Q: What does r2SCAN with HSE06 band edges give for substitutional ytterbium on the sodium site (Yb_Na) in triclinic sodium orthogermanate in P-1, #2 (Wyckoff site 2i, x = 0.26, y = 0.24, z = 0.01) (remark: further charges may be stable)?
A: The (2+/+) double donor level above the valence band is 2.07 eV and the (2+/+) double donor level below the conduction band is 2.59 eV.

Task: estimate the r2SCAN with HSE06 band edges result for substitutional magnesium on the lanthanum site (Mg_La) in orthorhombic La2TiO5 in Pnma, #62 (4c site at fractional coordinates (0.1, 0.25, 0.22), growth optimized for forming this defect) (remark: further charges may be stable).
Answer: energy of formation for net charge +2 with the electron chemical potential at the VBM 1.43 eV, energy of formation for net charge +1 with the electron chemical potential at the VBM 2.29 eV, energy of formation for net charge 0 with the electron chemical potential at the VBM 2.98 eV and energy of formation for net charge -1 with the electron chemical potential at the VBM 4.15 eV